r2SCAN molecular dynamics predicts that one impact of a neutral 5 eV F atom on bromine-terminated silicon (100) in the 2×1 reconstruction (one Br at each end of every dimer) (impinging along the normal, aimed 0.1 Å from the highest Si, with the line 0.77 Å from an Br atom 2.1 Å over the top and 0.10 Å from an Si atom in the top level, surface at 0 K) (remark: one trajectory, not a mean) has a F projectile depth at deepest penetration (from the topmost host atom, positive downward) of -3.18 Å, a minimum projectile–Br distance along the trajectory of 1.49 Å, a minimum projectile–Si distance along the trajectory of 3.25 Å, a highest recoil energy among the slab's silicon atoms of 0.09 eV and a highest recoil energy among the slab's bromine atoms of 1.97 eV.